First-principles data

Co₂AlO₄ (Imma, orthorhombic), Cu replacing Co (Cu_Co) (4-fold site), substitution level 1/8
functional: DFT-PBE
remark: doubtful: the moment doesn't fit the electron count, so bands are partly filled on this k-mesh
net spin magnetization integrated over the cell: 2.373 Bohr magnetons
highest spin magnetic moment among all atomic sites: 2.482 Bohr magnetons

NbBr₄ (C2/m, monoclinic), Te replacing Br (Te_Br) (site 3 of 3), with 12.5% tellurium
functional: DFT (LDA)
remark: doubtful: the moment doesn't fit the electron count, so bands are partly filled on this k-mesh
net spin magnetization integrated over the cell: 0.647 Bohr magnetons
highest spin magnetic moment among all atomic sites: 0.192 Bohr magnetons

beta-Y₂Si₂O₇ (C2/m, monoclinic), neutral Y vacancy (V_Y), 33-atom host supercell
functional: BLYP
net spin magnetization integrated over the cell: 2.997 Bohr magnetons
highest spin magnetic moment among all atomic sites: 0.302 Bohr magnetons

NaLiTa2O4 (P-3m1), neutral Na-on-Ta antisite, under -0.8% of biaxial strain in the (0001) plane, 32-atom cell
functional: DFT-r2SCAN
net spin magnetization integrated over the cell: 2.021 Bohr magnetons
highest spin magnetic moment among all atomic sites: 0.391 Bohr magnetons

WTe₂, neutral W antisite on the Te site (W_Te) in a sheet, 36-atom host supercell
functional: DFT-PBEsol
net spin magnetization integrated over the cell: 1.99 Bohr magnetons
highest spin magnetic moment among all atomic sites: 0.806 Bohr magnetons

ordered W₀.₅Mo₀.₅SSe (P3̄m1, trigonal), Fe replacing W (Fe_W), substitution level 1/6
functional: vdW-DF-C09
remark: doubtful: the moment doesn't fit the electron count, so bands are partly filled on this k-mesh
net spin magnetization integrated over the cell: 2.12 Bohr magnetons
highest spin magnetic moment among all atomic sites: 1.883 Bohr magnetons

MgMnS₃ (R3̄, rhombohedral), Cr replacing Mn (Cr_Mn), substitution level 1/6
functional: DFT-PBEsol
remark: doubtful: the moment doesn't fit the electron count, so bands are partly filled on this k-mesh
net spin magnetization integrated over the cell: 0.889 Bohr magnetons
highest spin magnetic moment among all atomic sites: 2.555 Bohr magnetons

ordered Ge₁.₅Si₁.₅N₄ (P6̄, hexagonal), Al replacing Ge (Al_Ge), with 8.33% aluminum
functional: PBEsol0
remark: doubtful
net spin magnetization integrated over the cell: 1 Bohr magnetons

Ga3Al4As7 (Cm), neutral As vacancy (site 1 of 7), 42-atom cell
functional: DFT-PBE
remark: doubtful: the moment doesn't fit the electron count, so bands are partly filled on this k-mesh
net spin magnetization integrated over the cell: 0.683 Bohr magnetons
highest spin magnetic moment among all atomic sites: 0.038 Bohr magnetons

ordered MgGa₁.₅Al₀.₅O₄ (Imm2, orthorhombic), neutral Ga vacancy (V_Ga) (6-fold site), 28-atom host supercell
functional: PW91
net spin magnetization integrated over the cell: 3 Bohr magnetons
highest spin magnetic moment among all atomic sites: 0.461 Bohr magnetons

wurtzite AlN (P6₃mc, hexagonal), C replacing N (C_N), -0.5% equibiaxial strain parallel to (0001), C doping level 25%
functional: PBE+D3(BJ)
remark: doubtful
net spin magnetization integrated over the cell: 0.213 Bohr magnetons
highest spin magnetic moment among all atomic sites: 0.125 Bohr magnetons

B2 CsH, neutral H vacancy (V_H), 32-atom host supercell
functional: DFT-PBE
net spin magnetization integrated over the cell: 1 Bohr magnetons
highest spin magnetic moment among all atomic sites: 0.008 Bohr magnetons